DFT results

The (001) face of Nb3N (Pnma) (8.1 Å film) was studied in HISS+SOC (remark: doubtful: it includes the strain energy of another functional's geometry), where its surface energy equals 3.01 J/m2.
Within DFT-r2SCAN, silicon at the indium position (Si_In) (site 1 of 8) in ordered InP0.75As0.25 (Pm) (1 in 16) (remark: doubtful: the moment doesn't fit the electron count, so bands are partly filled on this k-mesh) is found to have a net spin moment of the cell of 0.551 μB and a largest spin moment on one atom of 0.069 μB.